First-principles data

We ran scalar-relativistic r2SCAN on a free pair of neutral sulfur and bromine atoms (most stable electronic state found) and found that its highest occupied orbital energy (1.8 Å apart) is -5.13 eV and its highest occupied orbital energy (2 Å apart) is -5.64 eV.

We ran r2SCAN+rVV10 on rescaled rev-vdW-DF2 geometries on substitutional W at the Ti site 4.0 Å below the Al-terminated Al₃Ti(110) surface (remark: the same calculation in rev-vdW-DF2 missed its lab check on pure metals) and found that its substitution energy (W taken from solid W, Ti returned to solid Ti) is 0.68 eV.